At the B2GP-PLYP-D3(BJ)//ωB97X-D3(BJ) level, the gas-phase dissociative electron attachment e⁻ + AsHMe2 → AsMe2⁻ + H (remark: not checked against measurements) shows a thermodynamic energy threshold E_thr at 0 K of 2.37 eV.

At the ωB97M-V//ωB97X-D3(BJ) level, the gas-phase dissociative electron attachment e⁻ + MoO2Cl2(SMe2) → MoO2Cl2⁻ + Me2S (remark: not checked against measurements) shows a thermodynamic energy threshold E_thr at 0 K of -2.23 eV.

At the r2SCAN-D4//ωB97X-D3(BJ) level, the gas-phase ion-pair formation e⁻ + FeO(OH)2 → Fe(OH)2⁺ + O⁻ + e⁻ (remark: not checked against measurements; the double hybrid and the other functionals disagree) shows a thermodynamic energy threshold E_thr at 0 K of 11.02 eV.

At the ωB97M-V//ωB97X-D3(BJ) level, the dissociative (e,2e) ionization of gas-phase TaF5(NH3) to NH3⁺ and neutral TaF5 (remark: not checked against measurements) shows a thermodynamic energy threshold E_thr at 0 K of 11.45 eV.

At the PBE0-D3(BJ)//ωB97X-D3(BJ) level, the gas-phase dissociative electron attachment e⁻ + AlMe(NH3) → Al(NH3) + CH3⁻ (remark: not checked against measurements; a structure keeps a stray imaginary mode) shows a thermodynamic energy threshold E_thr at 0 K of 2.90 eV.

According to B2GP-PLYP-D3(BJ)//ωB97X-D3(BJ), the dissociative (e,2e) ionization of gas-phase Mo(CO)2(PF3) to CO⁺ and neutral Mo(CO)(PF3) (remark: not checked against measurements; a ground state's spin is unsure) has a thermodynamic energy threshold E_thr at 0 K of 16.92 eV.

At the r2SCAN-D4//ωB97X-D3(BJ) level, the gas-phase dissociative ionization e⁻ + ZrCl2(OtBu) → ZrCl2 + OtBu⁺ (rearranged) + 2 e⁻ (remark: not checked against measurements) shows a thermodynamic energy threshold E_thr at 0 K of 11.18 eV.

At the CCSD(T)//ωB97X-D3(BJ) level, the gas-phase dissociative ionization e⁻ + B(iPr)Cl2 → BCl2⁺ + iPr + 2 e⁻ (remark: not checked against measurements) shows a thermodynamic energy threshold E_thr at 0 K of 11.59 eV.

According to B2GP-PLYP-D3(BJ)//ωB97X-D3(BJ), the gas-phase ion-pair formation e⁻ + Sb(CF3)2 → Sb(CF3)⁻ + CF3⁺ + e⁻ (remark: not checked against measurements) has a thermodynamic energy threshold E_thr at 0 K of 9.38 eV.

At the CCSD(T)//ωB97X-D3(BJ) level, the gas-phase dissociative electron attachment e⁻ + HfMeF3 → HfMeF2 + F⁻ (remark: not checked against measurements) shows a thermodynamic energy threshold E_thr at 0 K of 3.80 eV.

According to B2GP-PLYP-D3(BJ)//ωB97X-D3(BJ), the gas-phase dissociative electron attachment e⁻ + SiH2Et → SiHEt + H⁻ (remark: not checked against measurements) has a thermodynamic energy threshold E_thr at 0 K of 2.42 eV.

At the ωB97M-V//ωB97X-D3(BJ) level, the gas-phase ion-pair formation e⁻ + AsH2Et → AsHEt⁺ + H⁻ + e⁻ (remark: not checked against measurements) shows a thermodynamic energy threshold E_thr at 0 K of 10.19 eV.

According to PBE0-D3(BJ)//ωB97X-D3(BJ), the gas-phase dissociative ionization e⁻ + Zr(MeCp)Me(OMe) → ZrMe(OMe) + MeCp⁺ + 2 e⁻ (remark: not checked against measurements; a ground state's spin is unsure) has a thermodynamic energy threshold E_thr at 0 K of 12.42 eV.

At the r2SCAN-D4//ωB97X-D3(BJ) level, OH⁻ formation from gaseous Nb(OH)4 by electron-induced ion-pair dissociation, leaving Nb(OH)3⁺ (remark: not checked against measurements) shows a thermodynamic energy threshold E_thr at 0 K of 9.12 eV.

At the B2GP-PLYP-D3(BJ)//ωB97X-D3(BJ) level, the gas-phase dissociative ionization e⁻ + MoCp2H2 → MoCp2H⁺ + H + 2 e⁻ (remark: not checked against measurements) shows a thermodynamic energy threshold E_thr at 0 K of 8.97 eV.

According to r2SCAN-D4//ωB97X-D3(BJ), the gas-phase EI fragmentation pathway AlH(NH2) + e⁻ → Al(NH2) + H⁺ + 2e⁻ (remark: not checked against measurements) has a thermodynamic energy threshold E_thr at 0 K of 15.60 eV.